{"compound": "AsS6Sb3", "space_group": "P2_1/m", "method": "r2SCAN+rVV10", "As-site V_zz [×10²¹ V/m²]": -12.5, "EFG asymmetry parameter η at the As site": 0.09, "abs(C_Q) for As [MHz]": 94.3, "frequency of the uppermost As NQR line [MHz]": 47.2}
{"compound": "C2RhSr", "space_group": "P4_1", "method": "DFT (r2SCAN)", "Sr-site V_zz [×10²¹ V/m²]": 1.77, "EFG asymmetry parameter η at the Sr site": 0.55, "abs(C_Q) for Sr [MHz]": 13.0, "frequency of the uppermost Sr NQR line [MHz]": 2.12, "Rh-site V_zz [×10²¹ V/m²]": 9.86, "EFG asymmetry parameter η at the Rh site": 0.26}